Computed values

We ran HSE06 on V$_3$NbMn$_2$O$_{12}$ (Pm, no. 6) and found that its computed bandgap is 2.14 eV.

When CdCa$_2$BaS$_4$ (Cmcm, no. 63) is calculated with r2SCAN+rVV10, the E_above_hull is 65 meV per atom, the cohesion energy is 4.54 eV per atom and the ρ is 3.77 g/cm^3.

We ran r2SCAN+rVV10 on SnCs$_4$O$_4$ (P2$_1$/c, no. 14) and found that its computed smallest direct gap including spin–orbit coupling (SOC) is 3.18 eV.

When IrLiK$_3$O$_4$ (C2/c, no. 15) is calculated with r2SCAN, the rate of change of the band gap with pressure is -13.5 meV/GPa, the computed ∂E$_g$/∂(ln V) is 0.58 eV, the computed dE_g^dir/d ln V is 0.49 eV, the logarithmic volume derivative of the magnetic moment is 0.06 and the bulk modulus (K) is 43.0 GPa.

We ran r2SCAN+rVV10 on SrRbSb (Pnma, no. 62) and found that its V/N is 41.3 Å³/atom.

When ErFe3(BO3)4 (R32) is calculated with r2SCAN+U, the total magnetic moment without the 4f contribution is 0.00 μB per formula unit.

When KZn(HSO4)(SO4)·2H2O (P1) is calculated with r2SCAN, the electron effective mass m$_n$* (density of states) is 0.53 m_e, the electron effective density of states (Nc) at 300 K is 9.7e+18 cm⁻³, the CB1–CB2 separation is 2.36 eV, the effective mass of holes is 14 m_e, the density of states effective mass of holes is 12 m_e and the valence-band effective DOS at 300 K is 1.1e+21 cm⁻³.

We ran r2SCAN on FeMnP$_2$ (Pmc2$_1$, no. 26) and found that its Mn 3d PDOS at E$_F$ (states/eV/Mn atom) is 0.56, its Fe 3d PDOS at E$_F$ (states/eV/Fe atom) is 0.45 and its P 3p PDOS at E$_F$ (states/eV/P atom) is 0.086.